Simulation summary

Task: estimate the r²SCAN result for SrGaS3 (P-1).
Answer: Sr phonon band center 100 cm^-1, Ga phonon band center 182 cm^-1 and S phonon band center 232 cm^-1

Task: estimate the r²SCAN+U+rVV10 result for CdMn3Br8 (R-3m).
Answer: cv at 298 K 0.317 J/g·K

Q: What does r²SCAN+U and HSE06 give for GeMnO6Sn (P42nm, No. 102) (remark: signs depend on the cell's orientation)?
A: The e15 coefficient is 0.11 C/m², the e31 coefficient is 0.05 C/m² and the e33 coefficient is 0.04 C/m².

Task: estimate the r²SCAN+rVV10 result for TlTbTe2 (R-3m).
Answer: rms vibrational amplitude of thallium along a single axis at T = 298 K 0.150 angstrom, rms vibrational amplitude of terbium along a single axis at T = 298 K 0.100 angstrom and rms vibrational amplitude of tellurium along a single axis at T = 298 K 0.101 angstrom

Q: What does HSE06 with spin–orbit coupling give for Se4SnTe (C2/m, No. 12)?
A: The largest principal value of the undoped σ/τ tensor at room temperature is 0.00027 ×10¹⁸ per Ω m s, the largest principal value of the undoped σ/τ tensor at 600 K is 0.087 ×10¹⁸ per Ω m s, the largest principal value of the undoped σ/τ tensor at 900 K is 0.83 ×10¹⁸ per Ω m s, the undoped conductivity-to-relaxation-time ratio in the second most conductive principal direction at room temperature is 0.00025 ×10¹⁸ per Ω m s, the undoped conductivity-to-relaxation-time ratio in the second most conductive principal direction at 600 K is 0.077 ×10¹⁸ per Ω m s and the undoped conductivity-to-relaxation-time ratio in the second most conductive principal direction at 900 K is 0.73 ×10¹⁸ per Ω m s.

Q: What does r²SCAN give for cubic cadmium peroxide (Pa-3, No. 205)?
A: The Cd phonon band center is 126 cm^-1 and the O phonon band center is 405 cm^-1.

Task: estimate the r²SCAN+U result for Co4Nb2O9 (P-3c1).
Answer: energy above the ground-state hull 1 meV/atom and mass density 5.73 g/cc

Task: estimate the r²SCAN result for AgZrO(PO4) (C2/c).
Answer: highest polar longitudinal optical phonon frequency 1115 cm^-1